According to r²SCAN, CuCdGaS3 (Cm) has an elastic shear modulus of 27.7 GPa, a Young's modulus of elasticity of 74.0 GPa, a lateral contraction ratio ν of 0.33, a ρ of 4.58 g cm⁻³, a modulus of hydrostatic compression of 74.2 GPa and a universal elastic anisotropy index of 1.0.
At the r2SCAN+rVV10 level, ordered Cd<sub>0.75</sub>Zn<sub>0.25</sub>Te (P-43m, No. 215) shows an elastic shear modulus of 15.6 GPa, a Young's modulus of elasticity of 42.0 GPa, a lateral contraction ratio ν of 0.34, a ρ of 5.77 g cm⁻³, a modulus of hydrostatic compression of 44.8 GPa and a universal elastic anisotropy index of 0.86.
At the r²SCAN level, Al<sub>4</sub>NiPtY<sub>2</sub> (Amm2, No. 38) shows an elastic shear modulus of 61.8 GPa, a Young's modulus of elasticity of 154 GPa, a lateral contraction ratio ν of 0.24, a ρ of 6.07 g cm⁻³, a modulus of hydrostatic compression of 98.1 GPa and a universal elastic anisotropy index of 0.52.
At the r²SCAN level, Mg2Co3Ga (R-3m) shows an elastic shear modulus of 68.6 GPa, a Young's modulus of elasticity of 172 GPa, a lateral contraction ratio ν of 0.26, a ρ of 5.86 g cm⁻³, a modulus of hydrostatic compression of 117 GPa and a universal elastic anisotropy index of 0.32.
According to r²SCAN, AuRhTa (Imm2, No. 44) has an elastic shear modulus of 65.0 GPa, a Young's modulus of elasticity of 177 GPa, a lateral contraction ratio ν of 0.36, a ρ of 16.4 g cm⁻³, a modulus of hydrostatic compression of 208 GPa and a universal elastic anisotropy index of 4.5.
According to r²SCAN, BaCu<sub>2</sub>Ga<sub>4</sub>Pd (R-3m, No. 166) has an elastic shear modulus of 32.7 GPa, a Young's modulus of elasticity of 85.4 GPa, a lateral contraction ratio ν of 0.31, a ρ of 7.12 g cm⁻³, a modulus of hydrostatic compression of 72.5 GPa and a universal elastic anisotropy index of 2.3.
According to r²SCAN, AlMoTaTi (P4mm, No. 99) has an elastic shear modulus of 80.0 GPa, a Young's modulus of elasticity of 207 GPa, a lateral contraction ratio ν of 0.29, a ρ of 8.92 g cm⁻³, a modulus of hydrostatic compression of 167 GPa and a universal elastic anisotropy index of 0.05.
According to r²SCAN, Sc5RuZn4 (P4/mmm) has an elastic shear modulus of 55.1 GPa, a Young's modulus of elasticity of 138 GPa, a lateral contraction ratio ν of 0.25, a ρ of 5.40 g cm⁻³, a modulus of hydrostatic compression of 92.5 GPa and a universal elastic anisotropy index of 0.45.
At the r2SCAN+U level, Ruddlesden-Popper Cr<sub>2</sub>O<sub>7</sub>Sr<sub>3</sub> (I4/mmm, No. 139) shows an elastic shear modulus of 81.5 GPa, a Young's modulus of elasticity of 207 GPa, a lateral contraction ratio ν of 0.27, a ρ of 5.41 g cm⁻³, a modulus of hydrostatic compression of 149 GPa and a universal elastic anisotropy index of 0.14.
According to r²SCAN, NaSm2IrO6 (P21/c) has an elastic shear modulus of 57.7 GPa, a Young's modulus of elasticity of 151 GPa, a lateral contraction ratio ν of 0.31, a ρ of 8.06 g cm⁻³, a modulus of hydrostatic compression of 129 GPa and a universal elastic anisotropy index of 0.20.
According to r2SCAN+U, Fe<sub>2</sub>NiO<sub>24</sub>P<sub>6</sub>V<sub>3</sub> (P1, No. 1) has an elastic shear modulus of 46.8 GPa, a Young's modulus of elasticity of 126 GPa, a lateral contraction ratio ν of 0.35, a ρ of 3.46 g cm⁻³, a modulus of hydrostatic compression of 140 GPa and a universal elastic anisotropy index of 0.89.
According to r²SCAN, Bi<sub>2</sub>GeZr<sub>6</sub> (P-62m, No. 189) has an elastic shear modulus of 55.1 GPa, a Young's modulus of elasticity of 142 GPa, a lateral contraction ratio ν of 0.29, a ρ of 8.44 g cm⁻³, a modulus of hydrostatic compression of 112 GPa and a universal elastic anisotropy index of 0.08.
At the r²SCAN level, Y2CoSb (P21/m) shows an elastic shear modulus of 41.1 GPa, a Young's modulus of elasticity of 104 GPa, a lateral contraction ratio ν of 0.26, a ρ of 6.11 g cm⁻³, a modulus of hydrostatic compression of 72.0 GPa and a universal elastic anisotropy index of 0.37.
According to r2SCAN+rVV10, AuSeTe<sub>2</sub>Y<sub>4</sub> (P2/m, No. 10) has an elastic shear modulus of 33.9 GPa, a Young's modulus of elasticity of 87.1 GPa, a lateral contraction ratio ν of 0.29, a ρ of 6.80 g cm⁻³, a modulus of hydrostatic compression of 67.8 GPa and a universal elastic anisotropy index of 1.6.
According to r²SCAN, beta-Cl<sub>2</sub>Cu<sub>5</sub>O<sub>8</sub>Se<sub>2</sub> has an elastic shear modulus of 21.7 GPa, a Young's modulus of elasticity of 54.7 GPa, a lateral contraction ratio ν of 0.26, a ρ of 4.62 g cm⁻³, a modulus of hydrostatic compression of 34.0 GPa and a universal elastic anisotropy index of 2.4.
According to r2SCAN+rVV10, C12H18MoN6O3 (R-3) has an elastic shear modulus of 7.0 GPa, a Young's modulus of elasticity of 18.4 GPa, a lateral contraction ratio ν of 0.32, a ρ of 1.85 g cm⁻³, a modulus of hydrostatic compression of 15.1 GPa and a universal elastic anisotropy index of 2.7.
At the r²SCAN level, ordered W<sub>0.5</sub>Mo<sub>0.5</sub>Al (P4mm, No. 99) shows an elastic shear modulus of 120 GPa, a Young's modulus of elasticity of 298 GPa, a lateral contraction ratio ν of 0.24, a ρ of 9.07 g cm⁻³, a modulus of hydrostatic compression of 189 GPa and a universal elastic anisotropy index of 0.26.
According to r²SCAN, B<sub>3</sub>O<sub>8</sub>Rb<sub>2</sub>Sb (P2<sub>1</sub>/c, No. 14) has an elastic shear modulus of 34.6 GPa, a Young's modulus of elasticity of 87.1 GPa, a lateral contraction ratio ν of 0.26, a ρ of 4.01 g cm⁻³, a modulus of hydrostatic compression of 54.6 GPa and a universal elastic anisotropy index of 1.9.
At the r²SCAN level, Pt3Ge4 (R-3m) shows an elastic shear modulus of 28.0 GPa, a Young's modulus of elasticity of 78.9 GPa, a lateral contraction ratio ν of 0.41, a ρ of 11.8 g cm⁻³, a modulus of hydrostatic compression of 145 GPa and a universal elastic anisotropy index of 2.6.
At the r²SCAN level, Mg<sub>15</sub>Sc (P-6m2, No. 187) shows an elastic shear modulus of 23.0 GPa, a Young's modulus of elasticity of 58.1 GPa, a lateral contraction ratio ν of 0.26, a ρ of 1.87 g cm⁻³, a modulus of hydrostatic compression of 41.0 GPa and a universal elastic anisotropy index of 0.38.
At the r²SCAN level, Ir<sub>9</sub>PtV<sub>2</sub> (P4/mmm, No. 123) shows an elastic shear modulus of 207 GPa, a Young's modulus of elasticity of 518 GPa, a lateral contraction ratio ν of 0.25, a ρ of 20 g cm⁻³, a modulus of hydrostatic compression of 345 GPa and a universal elastic anisotropy index of 0.27.
At the r²SCAN level, CaTiVIr2 (I-4m2) shows an elastic shear modulus of 47.1 GPa, a Young's modulus of elasticity of 128 GPa, a lateral contraction ratio ν of 0.36, a ρ of 9.30 g cm⁻³, a modulus of hydrostatic compression of 149 GPa and a universal elastic anisotropy index of 0.31.
According to r2SCAN+rVV10, SeY<sub>2</sub> (Cmcm, No. 63) has an elastic shear modulus of 39.0 GPa, a Young's modulus of elasticity of 97.0 GPa, a lateral contraction ratio ν of 0.24, a ρ of 5.15 g cm⁻³, a modulus of hydrostatic compression of 63.1 GPa and a universal elastic anisotropy index of 0.30.
At the r²SCAN level, Cu<sub>3</sub>LaO<sub>7</sub>Sr<sub>2</sub> (Pmmm, No. 47) shows an elastic shear modulus of 55.4 GPa, a Young's modulus of elasticity of 146 GPa, a lateral contraction ratio ν of 0.32, a ρ of 6.07 g cm⁻³, a modulus of hydrostatic compression of 132 GPa and a universal elastic anisotropy index of 0.88.
At the r²SCAN level, BaFe<sub>2</sub>In<sub>9</sub> (P6/mmm, No. 191) shows an elastic shear modulus of 26.7 GPa, a Young's modulus of elasticity of 67.7 GPa, a lateral contraction ratio ν of 0.27, a ρ of 7.25 g cm⁻³, a modulus of hydrostatic compression of 47.8 GPa and a universal elastic anisotropy index of 0.28.
At the r²SCAN level, Ga<sub>5</sub>SnSr<sub>5</sub> (P-6m2, No. 187) shows an elastic shear modulus of 23.6 GPa, a Young's modulus of elasticity of 59.1 GPa, a lateral contraction ratio ν of 0.25, a ρ of 4.96 g cm⁻³, a modulus of hydrostatic compression of 39.5 GPa and a universal elastic anisotropy index of 0.04.
According to r²SCAN, Y3AsSe2 (Immm) has an elastic shear modulus of 48.1 GPa, a Young's modulus of elasticity of 121 GPa, a lateral contraction ratio ν of 0.25, a ρ of 5.71 g cm⁻³, a modulus of hydrostatic compression of 81.5 GPa and a universal elastic anisotropy index of 1.2.
According to r2SCAN+U+rVV10, W2OF8 (P1) has an elastic shear modulus of 15.8 GPa, a Young's modulus of elasticity of 39.7 GPa, a lateral contraction ratio ν of 0.25, a ρ of 6.12 g cm⁻³, a modulus of hydrostatic compression of 21.2 GPa and a universal elastic anisotropy index of 3.2.
At the r²SCAN level, Sc8FeGa2 (C2/m) shows an elastic shear modulus of 33.1 GPa, a Young's modulus of elasticity of 85.3 GPa, a lateral contraction ratio ν of 0.29, a ρ of 4.05 g cm⁻³, a modulus of hydrostatic compression of 66.9 GPa and a universal elastic anisotropy index of 0.43.
According to r²SCAN, LaLuO3 (R-3) has an elastic shear modulus of 49.7 GPa, a Young's modulus of elasticity of 132 GPa, a lateral contraction ratio ν of 0.33, a ρ of 7.75 g cm⁻³, a modulus of hydrostatic compression of 126 GPa and a universal elastic anisotropy index of 0.48.
According to r²SCAN, Al<sub>3</sub>CoSc<sub>2</sub> (P6<sub>3</sub>/mmc, No. 194) has an elastic shear modulus of 87.5 GPa, a Young's modulus of elasticity of 207 GPa, a lateral contraction ratio ν of 0.18, a ρ of 3.85 g cm⁻³, a modulus of hydrostatic compression of 109 GPa and a universal elastic anisotropy index of 0.03.
According to r²SCAN, Ag<sub>2</sub>Sr<sub>2</sub>Y (P4/mbm, No. 127) has an elastic shear modulus of 14.5 GPa, a Young's modulus of elasticity of 38.2 GPa, a lateral contraction ratio ν of 0.32, a ρ of 5.07 g cm⁻³, a modulus of hydrostatic compression of 35.4 GPa and a universal elastic anisotropy index of 0.46.